DFT results

| compound | space group | method | remark | shortest distance from Bi to its first shell of neighbours [Å] | longest distance from Bi to its first shell of neighbours [Å] |
|---|---|---|---|---|---|
| BiAlO₃ | R3m | DFT-r2SCAN | doubtful | 2.257 | 2.257 |
| BiSb₃SeTe₅ | Cm | PBE+D3(BJ) | - | 3.066 | 3.154 |